DFT results

Within PBEsol, Cu3Au-type VIr<sub>3</sub> (remark: not checked against measurements) is found to have a dimensionless electron–phonon coupling λ<sub>el</sub>-ph of 0.276, a transport e-ph coupling strength λ<sub>tr</sub> of 0.296 and an ω<sub>log</sub> of 19.3 meV.

A Zn atom (bonded to 5 O; 2.41 Å from the defect) at interstitial H (charge -1; as a hydroxyl; nearest metals Zn at 2.3 Å, Zn at 2.4 Å, Ga at 2.5 Å, In at 2.7 Å and In at 3.0 Å) in amorphous 1:2:1 indium-gallium-zinc oxide was studied in HSE06 on r2SCAN geometries (remark: such values missed their lab check; a learned potential made the glass; metals trap two of the electrons, and in HSE06 such forms are almost never as stable as charge +1), where its QCC C_Q for Zn-67 equals 17.3 MHz.